DFT results

r²SCAN run on interstitial H in amorphous InGaZnO4, charge -1, as a hydroxyl whose O is bonded to Ga at 1.88 Å, Ga at 2.06 Å, In at 2.57 Å, with the next O 1.55 Å from H (remark: a learned potential made the glass; this method's wavenumbers just missed their lab check) finished: calculated harmonic O-H stretch frequency = 2739 cm^-1, O–H distance = 1.015 angstrom, net Bader charge of H = 0.63 e